Calculated properties

Calculations on tetragonal AlIrTcTa (space group P4/nmm) with optB88-vdW (remark: doubtful: it includes the strain energy of another functional's geometry) yield a total energy with respect to the F-43m-ordered phase of 21.88 meV per atom.
Calculations on tetragonal GaCoFeV (space group P4_2/mmc) with DFT-PBEsol (remark: doubtful) yield a total energy with respect to the F-43m-ordered phase of -12.88 meV per atom.